Computed values

aqueous [Hf(OH)5(H2O)]⁻, octahedral, singlet by ωB97M-V/SMD//B3LYP-D4 with no outer waters -> WBI_min(Hf–OH) 0.64, largest Hf–hydroxide Wiberg bond order 0.77, Wiberg index of the hafnium–water bond 0.25